Relaxed structures from a DFT study of these cases:
- tetrakis(dimethylamido)hafnium adsorbed on a full inhibitor layer of acetic acid (bound by AcOH → C2H3O2* + H*; 3.2 per nm²) on bare C54-TiSi2(001)
- the reaction [C2H3O2]* + Hf(NMe2)4 → NMe2* + [C2H3O2]Hf(NMe2)3* (Hf(NMe2)4 = tetrakis(dimethylamido)hafnium) at a full inhibitor layer of acetic acid (bound by AcOH → C2H3O2* + H*; 3.2 per nm²) on bare C54-TiSi2(001)
- tetrakis(dimethylamido)hafnium adsorbed on a full inhibitor layer of acetic acid (bound by AcOH → C2H3O2* + H*; 3.2 per nm²), less one molecule per cell, on bare C54-TiSi2(001)
- the reaction Hf(NMe2)4 → C8H23HfN4* + H* (by C-H scission; Hf(NMe2)4 = tetrakis(dimethylamido)hafnium) at a full inhibitor layer of acetic acid (bound by AcOH → C2H3O2* + H*; 3.2 per nm²), less one molecule per cell, on bare C54-TiSi2(001)
- the reaction [C2H3O2]* + Hf(NMe2)4 → NMe2* + [C2H3O2]Hf(NMe2)3* (Hf(NMe2)4 = tetrakis(dimethylamido)hafnium) at a full inhibitor layer of acetic acid (bound by AcOH → C2H3O2* + H*; 3.2 per nm²), less one molecule per cell, on bare C54-TiSi2(001)
- the reaction Hf(NMe2)4 → Hf(NMe2)3* + NMe2* (Hf(NMe2)4 = tetrakis(dimethylamido)hafnium) at a full inhibitor layer of acetic acid (bound by AcOH → C2H3O2* + H*; 3.2 per nm²), less one molecule per cell, on bare C54-TiSi2(001)

They can include metastable forms and reference structures, such as a clean host or a free molecule. Learned potentials proposed many of the starting structures, and made any amorphous part.

A slab (C10H20O10Si64Ti32), relaxed in r2SCAN+rVV10 with the first 48 atoms held:
136
Lattice="12.5473 0 0 -1.763 12.492 0 0 0 25" pbc="T T F"
Si 4.962 0.254 6
Ti 2.242 0.781 6
Si 12.07 1.307 6
Si 9.447 1.816 6
Ti 6.727 2.342 6
Si 4.008 2.869 6
Si 1.384 3.377 6
Ti 11.212 3.904 6
Si 8.493 4.43 6
Si 5.869 4.939 6
Ti 3.15 5.465 6
Si 0.43 5.992 6
Si 10.354 6.5 6
Ti 7.634 7.027 6
Si 4.915 7.553 6
Si 2.292 8.062 6
Ti -0.428 8.588 6
Si 9.4 9.115 6
Si 6.776 9.623 6
Ti 4.057 10.15 6
Si 1.338 10.676 6
Si -1.286 11.184 6
Ti 8.542 11.711 6
Si 5.822 12.238 6
Ti 0 0 8.127
Si 9.828 0.527 8.127
Si 7.204 1.035 8.127
Ti 4.485 1.562 8.127
Si 1.765 2.088 8.127
Si 11.689 2.596 8.127
Ti 8.97 3.123 8.127
Si 6.25 3.65 8.127
Si 3.627 4.158 8.127
Ti 0.907 4.684 8.127
Si 10.735 5.211 8.127
Si 8.112 5.719 8.127
Ti 5.392 6.246 8.127
Si 2.673 6.773 8.127
Si 0.049 7.281 8.127
Ti 9.877 7.808 8.127
Si 7.158 8.334 8.127
Si 4.534 8.842 8.127
Ti 1.815 9.369 8.127
Si -0.905 9.896 8.127
Si 9.019 10.404 8.127
Ti 6.299 10.931 8.127
Si 3.58 11.457 8.127
Si 0.956 11.965 8.127
Ti 10.769 1.548 10.244
Si 9.874 4.133 10.233
Si 6.319 7.309 10.247
Ti 3.588 7.828 10.248
Si 5.403 9.919 10.238
Si 9.805 11.471 10.245
Si 7.202 12.004 10.246
Si 3.539 0.511 10.332
Si 0.948 0.986 10.302
Si 8.051 2.096 10.272
Si 5.45 2.62 10.257
Ti 2.695 3.127 10.268
Si -0.065 3.648 10.25
Ti 7.159 4.703 10.254
Si 4.427 5.277 10.313
Si 1.842 5.736 10.313
Ti 11.637 6.206 10.316
Si 8.936 6.744 10.251
Si 0.839 8.361 10.303
Si 10.841 8.838 10.329
Si 2.806 10.399 10.279
Ti 0.033 10.911 10.319
Ti 6.284 0.036 10.356
Ti 8.069 9.339 10.355
Si 3.403 1.857 12.342
Si 10.401 2.88 12.294
Si 7.548 3.393 12.33
Si 1.95 4.413 12.345
Si 7.489 10.87 12.317
Si 11.221 0.288 12.397
Ti 0.43 2.324 12.363
Ti 4.927 3.955 12.38
Ti 9.371 5.392 12.369
Si 6.688 6.031 12.374
Si 4.319 6.805 12.425
Si 10.858 7.475 12.351
Ti 5.93 8.68 12.427
Si 3.301 9.206 12.37
Si 0.913 9.711 12.422
Ti 10.075 10.124 12.449
Si 5.024 11.085 12.45
Si -0.792 12.04 12.375
Ti 8.609 0.858 12.533
Si 5.842 1.508 12.522
Si -0.589 4.796 12.495
Ti 1.221 6.996 12.486
Ti 2.477 11.759 12.548
Si 8.501 7.836 12.555
H 11.746 1.49 13.513
O 2.107 1.623 13.483
H 9.674 2.196 13.507
H 8.326 4.207 13.508
O 3.247 4.627 13.502
H 6.127 4.945 13.525
O -0.442 7.739 13.517
H 10.888 5.316 13.665
O 4.246 11.707 13.902
C 1.916 0.185 13.967
C 3.386 6.058 13.973
C -0.193 9.172 13.964
O 11.154 9.809 13.993
O 2.134 6.579 14.1
O 1.377 12.104 14.09
C 6.407 0.602 14.19
O 7.789 0.668 14.236
O 8.508 8.287 14.344
O 6.323 8.706 14.459
C 7.443 8.602 15.002
H 0.299 0.872 15.227
C 1.204 0.27 15.293
H 5.067 5.565 15.251
C 4.091 6.045 15.306
H 1.335 8.452 15.299
C 0.457 9.094 15.32
H 4.704 0.914 15.463
C 5.787 1.03 15.493
H 4.225 7.076 15.635
H 0.759 10.096 15.626
H -0.833 11.759 15.617
H 6.04 2.076 15.678
H 1.883 0.716 16.025
H 3.461 5.515 16.025
H -0.266 8.692 16.035
H 6.197 0.422 16.304
C 7.617 8.876 16.455
H 8.115 9.844 16.558
H 8.268 8.128 16.904
H 6.654 8.916 16.954

A slab (C16H40HfN4O8Si64Ti32), relaxed in r2SCAN+rVV10 with the first 48 atoms held:
165
Lattice="12.5473 0 0 -1.763 12.492 0 0 0 27.5" pbc="T T F"
Si 4.962 0.254 6
Ti 2.242 0.781 6
Si 12.07 1.307 6
Si 9.447 1.816 6
Ti 6.727 2.342 6
Si 4.008 2.869 6
Si 1.384 3.377 6
Ti 11.212 3.904 6
Si 8.493 4.43 6
Si 5.869 4.939 6
Ti 3.15 5.465 6
Si 0.43 5.992 6
Si 10.354 6.5 6
Ti 7.634 7.027 6
Si 4.915 7.553 6
Si 2.292 8.062 6
Ti -0.428 8.588 6
Si 9.4 9.115 6
Si 6.776 9.623 6
Ti 4.057 10.15 6
Si 1.338 10.676 6
Si -1.286 11.184 6
Ti 8.542 11.711 6
Si 5.822 12.238 6
Ti 0 0 8.127
Si 9.828 0.527 8.127
Si 7.204 1.035 8.127
Ti 4.485 1.562 8.127
Si 1.765 2.088 8.127
Si 11.689 2.596 8.127
Ti 8.97 3.123 8.127
Si 6.25 3.65 8.127
Si 3.627 4.158 8.127
Ti 0.907 4.684 8.127
Si 10.735 5.211 8.127
Si 8.112 5.719 8.127
Ti 5.392 6.246 8.127
Si 2.673 6.773 8.127
Si 0.049 7.281 8.127
Ti 9.877 7.808 8.127
Si 7.158 8.334 8.127
Si 4.534 8.842 8.127
Ti 1.815 9.369 8.127
Si -0.905 9.896 8.127
Si 9.019 10.404 8.127
Ti 6.299 10.931 8.127
Si 3.58 11.457 8.127
Si 0.956 11.965 8.127
Si 5.43 2.627 10.242
Si -0.071 3.647 10.219
Si 5.413 9.891 10.237
Si 9.811 11.465 10.248
Si 7.156 12.039 10.229
Ti 6.257 0.032 10.265
Si 3.525 0.527 10.306
Si 0.928 1.001 10.299
Ti 10.747 1.578 10.268
Si 8.058 2.083 10.302
Ti 2.674 3.149 10.263
Si 9.895 4.149 10.306
Ti 7.186 4.67 10.349
Si 4.439 5.291 10.316
Si 1.859 5.738 10.301
Ti 11.659 6.219 10.285
Si 8.97 6.693 10.293
Si 6.35 7.287 10.255
Ti 3.58 7.833 10.254
Si 0.842 8.366 10.293
Si 10.842 8.831 10.333
Ti 8.089 9.323 10.332
Si 2.794 10.383 10.267
Ti 0.037 10.925 10.335
Si 7.542 10.878 12.244
Si 11.176 0.201 12.313
Si 3.36 1.867 12.309
Si 1.949 4.414 12.341
Si 10.907 7.463 12.344
Si 5.055 11.095 12.295
Si 5.804 1.501 12.359
Ti 0.403 2.33 12.358
Si 10.351 2.839 12.426
Ti 4.89 3.952 12.367
Si -0.524 4.796 12.352
Si 6.611 6.056 12.393
Ti 5.935 8.659 12.443
Si 3.302 9.211 12.41
Si 0.929 9.722 12.404
Si -0.819 12.064 12.395
Si 7.51 3.244 12.497
Si 4.247 6.858 12.468
Ti 1.277 7.017 12.463
Si 8.514 7.848 12.486
Ti 10.081 10.09 12.468
Ti 2.514 11.801 12.456
Ti 8.541 0.792 12.572
Ti 9.454 5.391 12.633
O 2.115 1.618 13.492
O 3.225 4.624 13.521
H 5.967 4.996 13.507
O -0.393 7.752 13.51
H 11.501 2.298 13.605
H 11.167 5.311 13.586
C 1.956 0.17 13.958
H 7.559 3.444 14.04
C 3.317 6.058 14.002
C -0.152 9.183 13.96
O -1.358 9.812 14.009
O 1.424 12.094 14.025
O 2.051 6.532 14.152
O 8.592 8.587 14.235
O 6.394 8.895 14.473
N 8.678 0.835 14.713
H 6.558 0.785 14.934
N 9.139 5.259 14.866
C 7.554 8.891 14.939
H 10.754 0.457 15.039
H 7.977 11.508 14.996
H -0.267 4.128 15.066
H 7.042 4.98 15.074
H 7.541 6.657 15.059
H 5.595 11.717 15.139
H 0.346 0.825 15.213
Hf 9.31 3.014 15.191
C 9.778 0.063 15.322
C 1.263 0.24 15.293
C 7.45 0.302 15.334
H 5.016 5.592 15.268
C 4.032 6.054 15.331
H 1.386 8.46 15.283
C 0.509 9.104 15.311
C 7.823 5.66 15.395
H 11.141 5.837 15.384
H 9.947 7.111 15.532
H 0.811 10.106 15.618
H -0.758 11.726 15.621
H 6.179 2.732 15.679
C 10.114 6.038 15.671
H 4.147 7.085 15.668
H 1.928 0.709 16.023
H 0.585 2.9 15.991
C -0.254 3.607 16.024
H -0.209 8.7 16.031
H 3.415 5.506 16.05
N 11.036 2.926 16.287
H 9.696 0.071 16.417
H 7.473 0.458 16.42
C 7.798 9.201 16.38
H 7.83 5.66 16.492
H 8.766 9.684 16.503
C 6.526 2.973 16.684
N 7.974 3.072 16.749
H 9.998 5.807 16.74
H -0.031 4.347 16.806
H 6.993 9.811 16.783
H 7.828 8.253 16.926
H 6.059 3.926 16.974
H 11.918 1.319 17.346
H 6.142 2.206 17.371
C 11.173 2.116 17.486
H 10.229 1.649 17.765
C 8.344 3.523 18.082
H 9.405 3.757 18.148
H 11.507 2.726 18.338
H 7.785 4.431 18.357
H 8.107 2.765 18.844

A slab (C8H16O8Si64Ti32), relaxed in r2SCAN+rVV10 with the first 48 atoms held:
128
Lattice="12.5473 0 0 -1.763 12.492 0 0 0 25" pbc="T T F"
Si 4.962 0.254 6
Ti 2.242 0.781 6
Si 12.07 1.307 6
Si 9.447 1.816 6
Ti 6.727 2.342 6
Si 4.008 2.869 6
Si 1.384 3.377 6
Ti 11.212 3.904 6
Si 8.493 4.43 6
Si 5.869 4.939 6
Ti 3.15 5.465 6
Si 0.43 5.992 6
Si 10.354 6.5 6
Ti 7.634 7.027 6
Si 4.915 7.553 6
Si 2.292 8.062 6
Ti -0.428 8.588 6
Si 9.4 9.115 6
Si 6.776 9.623 6
Ti 4.057 10.15 6
Si 1.338 10.676 6
Si -1.286 11.184 6
Ti 8.542 11.711 6
Si 5.822 12.238 6
Ti 0 0 8.127
Si 9.828 0.527 8.127
Si 7.204 1.035 8.127
Ti 4.485 1.562 8.127
Si 1.765 2.088 8.127
Si 11.689 2.596 8.127
Ti 8.97 3.123 8.127
Si 6.25 3.65 8.127
Si 3.627 4.158 8.127
Ti 0.907 4.684 8.127
Si 10.735 5.211 8.127
Si 8.112 5.719 8.127
Ti 5.392 6.246 8.127
Si 2.673 6.773 8.127
Si 0.049 7.281 8.127
Ti 9.877 7.808 8.127
Si 7.158 8.334 8.127
Si 4.534 8.842 8.127
Ti 1.815 9.369 8.127
Si -0.905 9.896 8.127
Si 9.019 10.404 8.127
Ti 6.299 10.931 8.127
Si 3.58 11.457 8.127
Si 0.956 11.965 8.127
Ti 10.768 1.545 10.242
Si -0.061 3.643 10.246
Si 5.404 9.891 10.241
Si 7.181 12.001 10.223
Ti 6.276 0.034 10.287
Si 3.527 0.533 10.325
Si 0.935 1.012 10.315
Si 8.055 2.112 10.255
Si 5.431 2.636 10.26
Ti 2.691 3.145 10.274
Si 9.922 4.093 10.254
Ti 7.181 4.683 10.298
Si 4.434 5.288 10.326
Si 1.854 5.73 10.316
Ti 11.654 6.204 10.301
Si 8.952 6.72 10.258
Si 6.332 7.297 10.252
Ti 3.584 7.83 10.256
Si 0.844 8.369 10.304
Si 10.851 8.825 10.332
Si 2.794 10.386 10.274
Ti 0.028 10.931 10.346
Si 9.811 11.464 10.259
Ti 8.088 9.322 10.354
Si 3.407 1.871 12.335
Si 10.879 7.451 12.346
Si 7.546 10.9 12.312
Si 5.071 11.088 12.324
Si 11.114 0.196 12.359
Ti 8.48 0.815 12.363
Si 5.867 1.541 12.423
Ti 0.379 2.333 12.399
Si 10.299 2.732 12.398
Si 7.714 3.36 12.43
Ti 4.95 3.971 12.396
Si 1.946 4.411 12.362
Si -0.596 4.792 12.419
Ti 9.404 5.353 12.393
Si 6.67 6.036 12.384
Si 4.294 6.832 12.449
Si 3.305 9.201 12.404
Si 0.925 9.727 12.421
Si -0.857 12.084 12.412
Ti 1.246 7.004 12.479
Ti 5.957 8.658 12.451
Ti 10.07 10.069 12.459
Ti 2.534 11.8 12.471
Si 8.513 7.782 12.569
O 2.124 1.623 13.478
O 3.252 4.631 13.514
H 6.113 4.981 13.549
O -0.42 7.742 13.511
H 11.429 2.356 13.599
H 8.243 4.366 13.637
H 10.929 5.267 13.655
C 1.948 0.187 13.962
C 3.365 6.063 13.991
C -0.177 9.168 13.963
O -1.382 9.803 13.994
O 1.409 12.093 14.011
O 2.104 6.559 14.124
O 8.534 8.253 14.365
O 6.365 8.755 14.476
C 7.484 8.611 15.018
H 0.364 0.871 15.247
C 1.282 0.284 15.309
H 5.055 5.591 15.265
C 4.072 6.056 15.323
H 1.348 8.448 15.301
C 0.468 9.089 15.322
H 0.763 10.09 15.633
H 4.189 7.087 15.657
H -0.737 11.777 15.66
H 1.967 0.759 16.015
H 3.45 5.513 16.039
H -0.256 8.68 16.032
C 7.656 8.84 16.481
H 8.601 9.35 16.664
H 6.819 9.405 16.88
H 7.707 7.87 16.983

A slab (C16H40HfN4O8Si64Ti32), relaxed in r2SCAN+rVV10 with the first 48 atoms held:
165
Lattice="12.5473 0 0 -1.763 12.492 0 0 0 27.5" pbc="T T F"
Si 4.962 0.254 6
Ti 2.242 0.781 6
Si 12.07 1.307 6
Si 9.447 1.816 6
Ti 6.727 2.342 6
Si 4.008 2.869 6
Si 1.384 3.377 6
Ti 11.212 3.904 6
Si 8.493 4.43 6
Si 5.869 4.939 6
Ti 3.15 5.465 6
Si 0.43 5.992 6
Si 10.354 6.5 6
Ti 7.634 7.027 6
Si 4.915 7.553 6
Si 2.292 8.062 6
Ti -0.428 8.588 6
Si 9.4 9.115 6
Si 6.776 9.623 6
Ti 4.057 10.15 6
Si 1.338 10.676 6
Si -1.286 11.184 6
Ti 8.542 11.711 6
Si 5.822 12.238 6
Ti 0 0 8.127
Si 9.828 0.527 8.127
Si 7.204 1.035 8.127
Ti 4.485 1.562 8.127
Si 1.765 2.088 8.127
Si 11.689 2.596 8.127
Ti 8.97 3.123 8.127
Si 6.25 3.65 8.127
Si 3.627 4.158 8.127
Ti 0.907 4.684 8.127
Si 10.735 5.211 8.127
Si 8.112 5.719 8.127
Ti 5.392 6.246 8.127
Si 2.673 6.773 8.127
Si 0.049 7.281 8.127
Ti 9.877 7.808 8.127
Si 7.158 8.334 8.127
Si 4.534 8.842 8.127
Ti 1.815 9.369 8.127
Si -0.905 9.896 8.127
Si 9.019 10.404 8.127
Ti 6.299 10.931 8.127
Si 3.58 11.457 8.127
Si 0.956 11.965 8.127
Si 5.426 2.629 10.243
Si -0.072 3.649 10.222
Ti 3.579 7.831 10.239
Si 5.412 9.893 10.227
Si 9.807 11.46 10.248
Si 7.161 12.032 10.24
Ti 6.264 0.022 10.291
Si 3.53 0.519 10.313
Si 0.926 0.998 10.3
Ti 10.747 1.58 10.269
Si 8.059 2.087 10.292
Ti 2.68 3.146 10.264
Si 9.899 4.16 10.305
Ti 7.185 4.682 10.339
Si 4.44 5.287 10.321
Si 1.857 5.735 10.3
Ti 11.659 6.222 10.283
Si 8.968 6.691 10.293
Si 6.347 7.29 10.252
Si 0.837 8.374 10.293
Si 10.831 8.838 10.333
Ti 8.074 9.336 10.339
Si 2.802 10.386 10.277
Ti 0.027 10.926 10.327
Si 11.175 0.176 12.306
Si 5.829 1.509 12.348
Si 3.366 1.864 12.317
Si 1.955 4.408 12.346
Si 10.911 7.478 12.338
Si 7.512 10.905 12.279
Ti 0.409 2.33 12.36
Si 10.361 2.85 12.419
Ti 4.899 3.952 12.377
Si -0.509 4.807 12.353
Si 6.632 6.061 12.397
Si 4.259 6.835 12.442
Ti 5.909 8.675 12.432
Si 3.307 9.176 12.39
Si 0.945 9.735 12.406
Si 4.988 11.089 12.356
Si -0.815 12.059 12.402
Si 7.548 3.271 12.485
Ti 1.289 7.024 12.455
Si 8.512 7.855 12.48
Ti 10.058 10.087 12.484
Ti 2.529 11.824 12.515
Ti 8.524 0.822 12.551
Ti 9.474 5.41 12.699
O 2.107 1.623 13.48
O 3.23 4.622 13.525
H 5.989 5.02 13.517
O -0.378 7.768 13.491
H 11.525 2.373 13.608
H 11.23 5.299 13.603
H 4.053 11.622 13.6
C 1.938 0.177 13.975
H 7.72 3.604 13.979
C 3.327 6.062 13.99
C -0.14 9.195 13.954
O -1.343 9.826 13.993
O 2.062 6.54 14.14
O 1.399 12.098 14.067
O 8.589 8.63 14.192
O 6.387 8.875 14.462
N 8.708 0.629 14.558
H 10.814 0.407 14.773
N 9.259 5.408 14.835
C 7.553 8.939 14.905
H 6.642 0.332 14.982
H -0.282 4.411 15.132
H 7.172 5.038 15.075
H 0.341 0.91 15.22
H 6.268 2.473 15.231
Hf 9.408 2.914 15.164
H 7.633 6.723 15.241
C 7.622 0.03 15.342
C 1.235 0.289 15.303
C 9.908 0.688 15.314
H 5.043 5.642 15.252
C 4.049 6.081 15.315
H 11.228 6.126 15.274
H 1.393 8.477 15.287
C 0.508 9.111 15.311
H 5.92 11.429 15.279
C 7.951 5.697 15.444
C 10.209 6.205 15.637
H 4.144 7.118 15.642
H 9.941 7.267 15.597
H 0.794 10.114 15.627
H -0.824 11.789 15.643
H 1.918 0.739 16.029
H 3.446 5.528 16.041
H -0.212 8.693 16.021
H 0.587 3.195 16.058
C -0.253 3.907 16.097
H 8.461 10.301 16.233
H 9.843 0.206 16.291
C 6.461 2.757 16.267
C 7.832 9.408 16.291
H 7.711 0.334 16.39
N 11.05 3.226 16.394
N 7.877 2.92 16.523
H 5.915 3.693 16.465
H 7.997 5.58 16.534
H 10.189 5.876 16.684
H 8.403 8.646 16.822
H 6.909 9.631 16.817
H 6.015 1.988 16.915
H -0.001 4.662 16.858
H 12.065 1.673 17.423
C 11.254 2.404 17.573
H 10.355 1.849 17.842
C 8.062 3.303 17.913
H 9.086 3.615 18.108
H 7.4 4.143 18.175
H 11.535 3.022 18.441
H 7.81 2.478 18.596
